Computed values

Mg₂CdZnTe₄ (No. 115) (biaxially strained by +2% in the (110) plane) was studied in LDA+U, where its energy difference ΔE with respect to the unstrained lattice equals 3.282 meV/atom and its average in-plane stress (tensile positive) equals 0.827 GPa.
Within GFN1-xTB (tight binding), ZrMoS₄ (No. 59) (uniaxially strained by +3.6% along [100]) (remark: doubtful: it relaxed to a cell whose proportions differ from the given one's by over 8%) is found to have an energy difference ΔE with respect to the unstrained lattice of 6.986 meV/atom and a σ (uniaxial, tension positive) of 2.879 GPa.
PbCdBr₂I₂ (No. 12) (+2.25% shear deformation between [010] and [001]) was studied in r2SCAN+D3(BJ), where its energy difference ΔE with respect to the unstrained lattice equals 0.677 meV/atom and its shearing stress equals 0.267 GPa.
Zn2OS (I-42d) (-3.6% biaxial strain in the (100) plane, other dimensions held) was studied in DFT (PBEsol) (remark: doubtful: two programs disagree under PBEsol), where its energy difference ΔE with respect to the unstrained lattice equals 33.68 meV/atom.
Sn₂PbSi (No. 122) (uniaxially strained by +1% along [110]) was studied in hybrid DFT (HSE06), where its energy difference ΔE with respect to the unstrained lattice equals 0.745 meV/atom and its σ (uniaxial, tension positive) equals 0.728 GPa.
Within DFT (PBEsol), B₃N₂P (No. 119) (uniaxially strained by -0.8% along [110]) is found to have an energy difference ΔE with respect to the unstrained lattice of 0.767 meV/atom and a σ (uniaxial, tension positive) of -3.925 GPa.
Within DFT (r2SCAN), c-BP (uniaxially strained by +1% along [110]) is found to have an energy difference ΔE with respect to the unstrained lattice of 1.374 meV/atom and a σ (uniaxial, tension positive) of 3.917 GPa.
AgZnPO4 (I-4) (+0.8% biaxial strain in the (001) plane) was studied in r2SCAN+D3(BJ), where its energy difference ΔE with respect to the unstrained lattice equals 0.260 meV/atom and its average in-plane stress (tensile positive) equals 0.379 GPa.
Within DFT (PBEsol), Ir₃Ga₂Al (No. 123) (+1.5% biaxial strain parallel to (001), zero out-of-plane strain) is found to have an energy difference ΔE with respect to the unstrained lattice of 10.11 meV/atom and an average in-plane stress (tensile positive) of 7.478 GPa.
Sn₂GeSi (No. 5) (uniaxially strained by +1.2% along [100]) was studied in PET-OMat-S (machine-learned potential), where its energy difference ΔE with respect to the unstrained lattice equals 0.989 meV/atom and its σ (uniaxial, tension positive) equals 0.912 GPa.
HfSnO₄ (No. 65) (biaxially strained by -0.75% in the (100) plane) was studied in DFT (r2SCAN), where its energy difference ΔE with respect to the unstrained lattice equals 2.720 meV/atom and its average in-plane stress (tensile positive) equals -4.396 GPa.
InAl₃P₂Sb₂ (No. 8) (biaxially strained by -2% in the (001) plane) was studied in DFT (LDA), where its energy difference ΔE with respect to the unstrained lattice equals 7.299 meV/atom and its average in-plane stress (tensile positive) equals -2.345 GPa.
chalcopyrite-type CuPN₂ (uniaxially strained by -2.4% along [001]) was studied in DFT (PBEsol), where its energy difference ΔE with respect to the unstrained lattice equals 3.645 meV/atom and its σ (uniaxial, tension positive) equals -4.996 GPa.
CdHgZn₂S₄ (No. 111) (+1.8% shear deformation between [110] and [001]) was studied in PET-OMAD-S (machine-learned potential), where its energy difference ΔE with respect to the unstrained lattice equals 0.769 meV/atom and its shearing stress equals 0.616 GPa.
Within r2SCAN+D3(BJ)-ATM, α-Bi2SeO5 (Aem2) (+1.6% uniaxial strain along [001]) is found to have an energy difference ΔE with respect to the unstrained lattice of 1.122 meV/atom and a σ (uniaxial, tension positive) of 1.430 GPa.
GaAl₃N₄ (No. 38) (+2% strain along [100], no Poisson relaxation) was studied in PET-MAD-S 1.6+D3(BJ) (machine-learned potential), where its energy difference ΔE with respect to the unstrained lattice equals 5.232 meV/atom and its σ (uniaxial, tension positive) equals 7.790 GPa.
Within PET-MAD-S 1.6 (machine-learned potential), InAl₂P₃ (No. 156) (+1% biaxial strain parallel to (0001), zero out-of-plane strain) is found to have an energy difference ΔE with respect to the unstrained lattice of 2.402 meV/atom and an average in-plane stress (tensile positive) of 1.722 GPa.
Y₂ZnIn (No. 225) (biaxially strained by +1.5% in the (110) plane) was studied in CHGNet 0.3.0 (machine-learned potential), where its energy difference ΔE with respect to the unstrained lattice equals 1.275 meV/atom and its average in-plane stress (tensile positive) equals 0.534 GPa.
Within SevenNet-l3i5 (machine-learned potential), Zr₂TiPt₃GeSi₂ (No. 44) (+2.25% shear deformation between [010] and [001]) is found to have an energy difference ΔE with respect to the unstrained lattice of 1.167 meV/atom and a shearing stress of 0.874 GPa.
Within DFT (r2SCAN), Sc₂GaN₃ (No. 164) (+1% biaxial strain parallel to (0001), zero out-of-plane strain) is found to have an energy difference ΔE with respect to the unstrained lattice of 3.489 meV/atom and an average in-plane stress (tensile positive) of 5.385 GPa.
SnSi₇ (No. 8) (biaxially strained by -0.8% in the (001) plane) was studied in DFT (r2SCAN), where its energy difference ΔE with respect to the unstrained lattice equals 1.588 meV/atom and its average in-plane stress (tensile positive) equals -1.478 GPa.
galena (PbS) (Fm-3m) (+3% shear strain between [110] and [001]) was studied in rev-vdW-DF2, where its energy difference ΔE with respect to the unstrained lattice equals 1.544 meV/atom and its shearing stress equals 0.605 GPa.
Within DFT (r2SCAN), CdSiF₆ (No. 148) (biaxially strained by +1% in the (101̄0) plane) is found to have an energy difference ΔE with respect to the unstrained lattice of 0.523 meV/atom and an average in-plane stress (tensile positive) of 0.677 GPa.
KAlSeTe (No. 24) (uniaxially strained by +2.4% along [010]) was studied in r2SCAN+SOC, where its energy difference ΔE with respect to the unstrained lattice equals 2.274 meV/atom and its σ (uniaxial, tension positive) equals 0.930 GPa.